{"formula": "thulium ruthenium boride TmRu4B4", "sg": "I41/acd, No. 142", "xc": "r2SCAN", "reflectance (450 nm) [%]": 53, "reflectance (550 nm) [%]": 56, "reflectance (633 nm) [%]": 56, "reflectance (650 nm) [%]": 56}
{"formula": "Ra2MnCl6", "sg": "P21/c", "xc": "r2SCAN+U+rVV10", "volume [Å³ per atom]": 29.1}
{"formula": "cobalt gallium selenide CoGa2Se4", "sg": "P-3m1, No. 164", "xc": "r2SCAN+SOC", "orbital moments (spins along c, Co) [μB]": 0.041, "orbital moments (spins along a, Co) [μB]": 0.046}
{"formula": "lanthanum indium telluride LaInTe2", "sg": "R3m, No. 160", "xc": "r2SCAN", "r2SCAN gap without the coupling [eV]": 0.69}
{"formula": "CaAm2(BO3)2", "sg": "C2/m", "xc": "r2SCAN", "nearest neighbours (B–O) [Å]": 1.37, "nearest neighbours (Ca–O) [Å]": 2.31, "nearest neighbours (Am–O) [Å]": 2.60}
{"formula": "sodium silver sulfide Na5AgS3", "sg": "C2/c, No. 15", "xc": "r2SCAN shifted to the HSE06 gap", "refractive index at long wavelengths": 1.99, "electronic permittivity": 3.95, "refractive index at 589 nm": 2.12, "birefringence at long wavelengths": 0.033, "birefringence at 589 nm": 0.069, "onset of direct absorption at 1 per μm [eV]": 2.60}
{"formula": "sodium rhodium fluoride NaRhF6", "sg": "C2/m, No. 12", "xc": "r2SCAN", "energy above hull [meV/atom]": 6, "cohesive energy [eV/atom]": 3.47, "density [g/cm³]": 3.19}
{"formula": "terbium dysprosium silver sulfide TbDyAg2S4", "sg": "Cmm2, No. 35", "xc": "r2SCAN", "electron mass (along c) [m_e]": 0.41, "electron mass (along a) [m_e]": 0.52, "electron mass (along b) [m_e]": 0.67}
{"formula": "triclinic TlSbS2", "xc": "r2SCAN+rVV10", "hole mass (at 10° from [11−1]) [m_e]": 0.41, "hole mass (at 26° from the normal to the bc plane) [m_e]": 0.53, "hole mass (at 13° from the normal to the ac plane) [m_e]": 1.3}
{"formula": "rubidium aluminum hydride RbAlH2", "sg": "Pnma, No. 62", "xc": "r2SCAN", "distance to the next valence band [eV]": 0.00}
{"formula": "Au5In4Sn", "sg": "I4/m", "xc": "r2SCAN", "electrons per atom (filled shells, Sn 5s)": 1.7, "band centre from the Fermi level (filled shells, Sn 5s) [eV]": -7.00, "electrons per atom (filled shells, Sn 5p)": 2.5, "band centre from the Fermi level (filled shells, Sn 5p) [eV]": -3.47}
{"formula": "TbDyCu2O2Se2", "sg": "P4mm, No. 99", "xc": "r2SCAN", "mean Bader charge (Tb) [e]": 2.10, "mean Bader charge (Dy) [e]": 2.11, "mean Bader charge (Cu) [e]": 0.35, "mean Bader charge (O) [e]": -1.39, "mean Bader charge (Se) [e]": -1.07}
{"formula": "moëloite (Pb6Sb6S17)", "xc": "r2SCAN", "electron density of states mass [m_e]": 0.52, "effective density of conduction states at 300 K [per cm³]": 9.3e+18, "distance to the next conduction band [eV]": 0.00, "hole mass [m_e]": 5.1, "hole density of states mass [m_e]": 4.2, "effective density of valence states at 300 K [per cm³]": 2.1e+20}
{"formula": "erbium tungsten boride ErWB4", "sg": "Pbam, No. 55", "xc": "r2SCAN shifted to the HSE06 gap", "remark": "4f levels left out", "calculated onset above band gap [eV]": 0.19, "onset of direct absorption at 10 per μm [eV]": 0.96, "direct absorption at 589 nm [per μm]": 56, "efficiency of an ideal solar cell 0.5 μm thick by direct absorption [%]": 9.8}
{"formula": "Cu3NpCl8", "sg": "P-1", "xc": "r2SCAN+rVV10", "magnetisation [T]": 0.086, "spin polarisation at Fermi level [%]": 100}
{"formula": "K3NaAg2As2", "sg": "Pm", "xc": "r2SCAN+rVV10", "volume [Å³ per atom]": 27.5}
{"formula": "intermetallic YMgZn11", "sg": "C2/m, No. 12", "xc": "r2SCAN", "colour CIELAB (L*)": 87, "colour CIELAB (a*)": -1, "colour CIELAB (b*)": -1, "colour CIELAB (C*)": 2}
{"formula": "Ti8PdAu3", "sg": "P4/mmm", "xc": "r2SCAN", "volume [Å³ per atom]": 16.7}
{"formula": "intermetallic Sc2Au3", "sg": "I4/mmm, No. 139", "xc": "r2SCAN", "bulk modulus [GPa]": 123}
{"formula": "intermetallic Sr2In12Ga", "sg": "P4/nbm, No. 125", "xc": "r2SCAN", "nearest neighbours (In–In) [Å]": 2.82, "nearest neighbours (In–Ga) [Å]": 2.89, "nearest neighbours (Sr–In) [Å]": 3.56}
{"formula": "Cu15Al4Ge", "sg": "P4/mmm", "xc": "r2SCAN", "interband ε2 (0.5 eV)": 63, "interband ε2 (0.75 eV)": 20, "interband ε2 (1 eV)": 10, "interband ε2 (1.25 eV)": 6.4, "interband ε2 (1.5 eV)": 6.6, "interband ε2 (2 eV)": 4.1}
{"formula": "niobium aluminum boride Nb3AlB8", "sg": "P6/mmm, No. 191", "xc": "r2SCAN", "mean Bader basin volume (Nb) [Å³]": 11.6, "mean Bader basin volume (Al) [Å³]": 4.3, "mean Bader basin volume (B) [Å³]": 8.8}
{"formula": "intermetallic TiCrMnAl", "sg": "F-43m, No. 216", "xc": "r2SCAN", "colour CIELAB (L*)": 78, "colour CIELAB (a*)": 1, "colour CIELAB (b*)": 3, "colour CIELAB (C*)": 3}
{"formula": "NaCdSbTe3", "sg": "P21/m, No. 11", "xc": "r2SCAN+rVV10", "calculated least direct gap with spin-orbit coupling [eV]": 1.20}